Formula, Functional, Areal binding energy [meV/Å^2], Interfacial distance [Å], Interface dipole energy [eV]
bilayer with PtSe2 on top of SnSe, r2SCAN+rVV10, 21.3, 3.22, 0.282
bilayer with MoSe2 on top of GeSe, r2SCAN+rVV10, 20.3, 3.34, 0.0183
bilayer with PtSTe on top of GeSe, r2SCAN+rVV10, 20.0, 3.43, -0.0926
bilayer with MgI2 on top of BiITe, r2SCAN+rVV10, 9.63, 3.88, -0.0970
bilayer with BiTeBr on top of CdI2, r2SCAN+rVV10, 9.13, 3.61, 0.0330
bilayer with In2Se3-tet on top of HfSe2, r2SCAN+rVV10, 12.7, 3.48, -0.0439
bilayer with BN on top of WTe2, r2SCAN+rVV10, 16.4, 3.73, -0.168
AlOCl on MoSe2, r2SCAN+rVV10, 12.8, 3.47, -0.0981